DFT results

Q: What does DFT (r2SCAN) give for InCo6N3 in Cmmm, orthorhombic?
A: The formation energy from the elements is 0.12 eV atom⁻¹.

Q: What does DFT (r2SCAN) give for ordered Cd0.2Zn0.8O in P3m1, trigonal?
A: The formation energy from the elements is -1.54 eV atom⁻¹.